the reaction cyclo[C(CH(CH3)2)CHCH2C(CH3)CHCH]* → cymene* + H* on Ru(10-15), cymene: p-cymene by rev-vdW-DF2 (remark: this method missed its lab check) => activation barrier from the adsorbed reactant 0.49 eV
splitting of HCOOH* into HCO* and OH* on the (110) face of molybdenum with preadsorbed chlorine at 5.3 × 10¹⁴ cm⁻², slab cell with a surface area of 1.12 nm² by optB88-vdW//rev-vdW-DF2 (remark: the same calculation in rev-vdW-DF2 missed its lab check on clean surfaces' barriers; the layer rearranges into a higher form than its reference, and a lower one may exist) => activation barrier from the adsorbed reactant 0.27 eV, reverse activation barrier from the separately adsorbed products 1.66 eV, energy of the transition state less that on the clean surface, both relative to the gas 0.71 eV